Calculated properties

HSE06 gives a vacancy of B in BN (space group F-43m) (charge -2, spin 1/2, about C3v symmetry, nucleus: B with 4 N at 1.47 to 1.60 Å, 3.06 Å from the atom with the most spin, mean of 6 alike) (remark: in a test radical the isotropic part was over 25% off the all-electron value) an isotropic ¹¹B hyperfine coupling constant of -2.12 MHz and a b(¹¹B) (A∥ = a + 2b) of 0.68 MHz.